Simulation summary

We ran r2SCAN on La2Pd3PtAl2 [P3m1] and found that its average QTAIM atomic volume of La is 22.0 Å^3, its average QTAIM atomic volume of Pd is 24.4 Å^3, its average QTAIM atomic volume of Pt is 28.5 Å^3 and its average QTAIM atomic volume of Al is 10.4 Å^3.